Simulation summary

Ni4Y2Ge2SbAs (Amm2) | DFT (PBEsol) | density of states N(E) averaged over approximately E_F ± 0.4 eV: 0.505 states/eV per atom | arithmetic mean of the Voigt and Reuss shear moduli: 43.36 GPa | isotropic Young's modulus in the Voigt–Reuss–Hill (VRH) scheme: 116.5 GPa | highest Gamma-point phonon wavenumber of the calculated cell: 279.6 cm^-1 | formation energy referenced to the I4mm phases of YNi2GeAs and YNi2GeSb: -0.251 meV atom⁻¹ | ν_VRH: 0.344